First-principles data

[DFT (r2SCAN)] B2 WMo (Pm-3m): plasma frequency = 7.28 eV, rms Fermi velocity = 7.96 ×10⁵ m/s, resistivity times mean free path = 7.69 ×10⁻¹⁶ Ω m²
[DFT (r2SCAN)] Ca2ZrPd9 (P4/mmm, no. 123): plasma frequency = 3.51 eV, rms Fermi velocity = 3.85 ×10⁵ m/s, resistivity times mean free path = 18.9 ×10⁻¹⁶ Ω m², lowest plasma frequency = 3.39 eV, highest plasma frequency = 3.57 eV, resistivity times mean free path along best axis = 18.3 ×10⁻¹⁶ Ω m²
[DFT (r2SCAN)] LaRuRhGa2 (I-4m2): plasma frequency = 2.50 eV, rms Fermi velocity = 3.50 ×10⁵ m/s, resistivity times mean free path = 30.9 ×10⁻¹⁶ Ω m², lowest plasma frequency = 2.36 eV, highest plasma frequency = 2.75 eV, resistivity times mean free path along best axis = 24.2 ×10⁻¹⁶ Ω m²
[DFT (r2SCAN)] Ca3Ga3Al2 (Cmcm, no. 63): plasma frequency = 2.78 eV, rms Fermi velocity = 4.89 ×10⁵ m/s, resistivity times mean free path = 32.9 ×10⁻¹⁶ Ω m², lowest plasma frequency = 1.95 eV, highest plasma frequency = 3.66 eV, resistivity times mean free path along best axis = 19.7 ×10⁻¹⁶ Ω m²
[r2SCAN+rVV10] Ba2PdBi6 (P-3m1, no. 164): plasma frequency = 3.65 eV, rms Fermi velocity = 4.47 ×10⁵ m/s, resistivity times mean free path = 19.0 ×10⁻¹⁶ Ω m², lowest plasma frequency = 2.96 eV, highest plasma frequency = 3.95 eV, resistivity times mean free path along best axis = 16.2 ×10⁻¹⁶ Ω m²
[DFT (r2SCAN)] Mn2Pt3Cu3 (Pmmm, no. 47): plasma frequency = 4.31 eV, rms Fermi velocity = 6.40 ×10⁵ m/s, resistivity times mean free path = 17.7 ×10⁻¹⁶ Ω m², lowest plasma frequency = 3.22 eV, highest plasma frequency = 4.98 eV, resistivity times mean free path along best axis = 13.8 ×10⁻¹⁶ Ω m²
[DFT (r2SCAN)] Fe3Ni12Rh (P4/mmm): plasma frequency = 5.62 eV, rms Fermi velocity = 4.07 ×10⁵ m/s, resistivity times mean free path = 9.16 ×10⁻¹⁶ Ω m², lowest plasma frequency = 5.36 eV, highest plasma frequency = 5.74 eV, resistivity times mean free path along best axis = 8.31 ×10⁻¹⁶ Ω m²
[DFT (r2SCAN)] Sc5Pt3 (P63/mcm): plasma frequency = 2.44 eV, rms Fermi velocity = 2.22 ×10⁵ m/s, resistivity times mean free path = 19.4 ×10⁻¹⁶ Ω m², lowest plasma frequency = 2.00 eV, highest plasma frequency = 3.13 eV, resistivity times mean free path along best axis = 12.4 ×10⁻¹⁶ Ω m²